DFT results

an A15 Cr3Ge(100) slab (terminated by a half-occupied layer of Cr, with Cr2Ge beneath) was studied in r2SCAN meta-GGA, where its tensile surface stress averaged over directions equals -1.9 N/m.
a Cd4TeSe2S(110) slab (I-42m, #121) (Cd-terminated, with 2 Se beneath, from the bulk band edges) was studied in HSE06 hybrid DFT, where its electron affinity equals 4.58 eV.